With PBEsol, we obtain for VIr5 in Amm2 a volume of 13.8 Å³ per atom.
Calculations on Cl substituting for Se in Al2TeSe4 in I4/m (1 in 16) with PET-OMat-S+D3(BJ) (machine-learned potential) yield a substitution energy of -0.44 eV.
Calculations on CaZnPH(11-20) in P63mc (6.0 Å thick layer) with PBEsol yield a surface energy of 0.85 J/m².
Calculations on a neutral Sn-on-In antisite defect (Sn_{In}) in SrAgIn2Sn in I4mm (25-atom supercell) with PBEsol yield a density of states within about 0.4 eV of the Fermi level of 0.275 states/eV per atom.
With PBEsol, we obtain for a neutral Pt-on-Al antisite (next to 1 Cu and 3 Pt) in PtCuAl4 in C2/m (36-atom cell, from the pure elements) (remark: doubtful) a formation energy of 0.80 eV.
With r2SCAN, we obtain for CuHgSI(010) in Pna21 (12.5 Å thick layer) an electron affinity of 4.19 eV.
Calculations on SrZn2Al5(010) in Immm (7.3 Å thick layer) with r²SCAN+SOC (remark: doubtful) yield a density of states within about 0.2 eV of the Fermi level of 0.469 states/eV per atom.
Calculations on the (001) surface of NiBi2O6 in P42/mnm (9.8 Å film) with PBEsol+DMFT yield a largest lasting moment of a d shell in the paramagnet of 0.053 μB and a largest instantaneous moment of a d shell of 1.228 μB.